First-principles data

## Mg2FeH6 [Fm-3m], at 5 GPa
DFT (LDA) results
remark: doubtful
hole effective mass (harmonic mean over directions): 6.931 mₑ

## AgGaP$_{2}$Se$_{2}$S$_{4}$ [P1, triclinic]
rVV10 results
hole effective mass (harmonic mean over directions): 0.750 mₑ
G$_{VRH}$: 14.41 GPa
polycrystalline Young's modulus (Hill): 37.56 GPa
ω$_{max}$(Γ) of the simulation cell: 514.7 cm⁻¹
formation energy referenced to the C2 phases of AgGaP$_{2}$S$_{6}$ and AgGaP$_{2}$Se$_{6}$: 1.924 meV atom⁻¹
Poisson's ratio (Hill): 0.303

## CsLi2Sb [R-3m]
AM05 results
hole effective mass (harmonic mean over directions): 0.312 mₑ

## BeCd$_{3}$ZnTe$_{5}$ [R3m, rhombohedral]
SOGGA results
hole effective mass (harmonic mean over directions): 0.213 mₑ